Compound  Space group  System  Theory  Remark  Result
monoclinic zirconium oxide  P2₁/c  Zr-site Mn, charge +1, spin 2, about C1 symmetry, nucleus: O with 1 Mn at 1.87 Å and 2 Zr at 2.10 Å, 1.87 Å from the atom with the most spin  HSE06 hybrid DFT  -  oxygen-17 hyperfine interaction tensor eigenvalue closest to zero -1.33 MHz; principal component of A(¹⁷O) with the second-largest magnitude -7.04 MHz; largest-magnitude principal value of the ¹⁷O hyperfine tensor 8.05 MHz; core contribution to the ¹⁷O Fermi contact term -0.56 MHz
MgZnO2 (Pmc21) with Nb on 6.25% of the Zn sites (1.3×10²¹ cm⁻³)  -  ordered alloy, periodic array of neutral dopants, at the undoped r2SCAN lattice, no spin-orbit coupling  LAK on r2SCAN geometries  not checked against measurements  electron Fermi energy (E_F − E_c) from the unperturbed host band structure at the same carrier concentration 1.084 eV; DOS(E_F) of the pristine host under equivalent rigid-band electron doping 2.3e+21 per eV per cm³
amorphous InGaZnO_x (In/Ga/Zn molar ratio 3/1/1)  -  O atom (bonded to 2 In, 1 Ga and 1 Zn; to 2 In and 1 Zn without the defect; 2.47 Å from the defect) at an O vacancy with one H 2.8 Å away (charge -1; as H on metal; the missing O was bonded to 3 In; the metals nearest to the vacant site are In at 1.6 Å, In at 1.8 Å, In at 2.3 Å, In at 3.2 Å and Ga at 3.6 Å)  r2SCAN meta-GGA  not checked against measurements; a learned potential made the glass; it may ionize in a larger cell; metals trap two of the electrons, and in HSE06 such forms are almost never as stable as charge +1; without the cell's charged background, about 0.2 eV higher per unit of positive charge; with the core hole its sign may differ  O 1s binding energy shift in the initial-state approximation, relative to the O mean in the pristine film -0.15 eV; initial-state O 1s core-level binding energy shift relative to the same atom in the defect-free structure -0.19 eV
gaseous AlBr3(CO)  -  name: tribromo(carbonyl)aluminium  binary-encounter-Bethe (BEB) theory on Hartree-Fock orbitals with an ωB97M-V threshold  this method missed its lab check  peak value of the total electron ionisation cross-section Q_ion 16.3 Å²